Computed values

formula & space group & functional & remark & net spin moment [μB/atom] & experiment \\
\hline
Ba4AsS2 & Cmcm & r2SCAN & the magnetic order is undecided & 0.14 & - \\
Pr2CoC & Cmcm & r2SCAN & 4f moments left out; the magnetic order is undecided & 0.22 & - \\
Hf2Zr2O & P-3 & r2SCAN & - & 0.00 & - \\
HoTa2N4 & Cmcm & r2SCAN & 4f moments left out & 0.00 & - \\
Nb2Mn3Os & P63/mmc & r2SCAN+rVV10 & - & 0.00 & - \\
Ir3Si2 & P-6m2 & r2SCAN & - & 0.00 & - \\
half-Heusler ZrCoBi & - & r2SCAN+rVV10 & - & 0.00 & - \\
Cs2KMg2F7 & I4/mmm & r2SCAN & - & 0.00 & - \\
BaCaSi & Pnma & HSE06 & - & 0.00 & - \\
barite-type calcium sulphate & - & r2SCAN & - & 0.00 & - \\
Co21Ge2B6 & Fm-3m & r2SCAN & - & 0.85 & saturation moment per atom 0.406 μB (tau (Cr23C6 type), per Co atom, extrapolated to 0 K and infinite field) \\
MoCr22C6 & Fm-3m & r2SCAN & - & 0.00 & - \\